We ran PBE+D3(BJ) on HfNCl in No. 166 (+0.8% biaxial strain parallel to (0001)) and found that its strain-induced change in total energy is 1.688 meV atom⁻¹ and its mean biaxial stress (tension positive) is 1.960 GPa.

We ran r2SCAN+rVV10 on Nb2Al2Pb3BaO12 in No. 107 and found that its ΔEf is -2.63 eV atom⁻¹.

We ran DFT-LDA on Al2ScInO6 in No. 14 (-0.5% biaxial strain parallel to (001)) and found that its theoretical bandgap energy is 1.91 eV.

When Sr2ZrHfO6 in Pmm2 is calculated with DFT (PBEsol) (remark: doubtful), the hole effective mass mh* harmonically averaged over directions is 1.361 m_0.

We ran r2SCAN meta-GGA on Cu5Ir in No. 12 (fixed NiCu5 cell) and found that its density of states N(E) averaged over approximately EF ± 0.2 eV is 0.496 states/eV per atom.

We ran DFT (PBE) on ordered Ge0.25Si0.75O2 in No. 12 (+1% biaxial strain parallel to (100)) and found that its theoretical bandgap energy is 3.35 eV.

We ran HSE06@PBE on orthorhombic InLaO3 in No. 62 (+1.5% strain along [010], no Poisson relaxation) and found that its theoretical Eg^dir is 3.918 eV.

We ran PBE+D3(BJ) on In2SeS in R3m (+1.5% biaxial strain in the (0001) plane) and found that its a is 4.019 Å, its c lattice constant is 24.22 Å, its crystallographic density Dx is 5.010 g/cm³, its mean NN distance is 2.612 Å, its minimum distance from In to its nearest neighbors is 2.569 Å and its longest In–X distance (X = first-shell neighbor) is 2.799 Å.

When Fe2BiTiO6 in No. 146 (+3% biaxial strain parallel to (0001)) is calculated with DFT (PBE), the magnetic moment per atom is 0.00 Bohr magnetons per atom.

We ran rSCAN on ordered Cs0.5Rb0.5Br in No. 123 and found that its theoretical bandgap energy is 4.78 eV.

When a free-standing 2D crystal of ReSSe is calculated with DFT (PBE), the mean NN distance is 2.450 Å, the thickness between the outermost atoms is 3.398 Å, the a is 3.145 Å and the avg. NN distance at the Re site (6 neighbors) is 2.490 Å.

We ran DFT (PBE) on B1 HfC (remark: without LO-TO splitting) and found that its highest Γ-point phonon frequency is 424 cm^-1.